First-principles data

Formula  Space group  Case  Functional  Energy of formation [eV/atom]
K2MnI2Cl4  I4/mmm, #139  -  HSE06  -1.3
LaGa  Cmcm, #63  -  PBEsol  -0.6
MgBeSi2As4  I-4, #82  -  HSE06  -0.3
TaVGe  P-62m, #189  -  SevenNet-l3i5 (machine-learned potential)  -0.4
ZrNbMoIr  F-43m, #216  -  vdW-DF3-opt2  -0.5
Cu3Al2Te6  R3, #146  -  PBEsol  -0.1
ZrSnSe4  Imm2, #44  2D slab, 1-layer slab  vdW-DF2  -0.8
Mg2SnSiAs4  I-4, #82  -  LDA  -0.3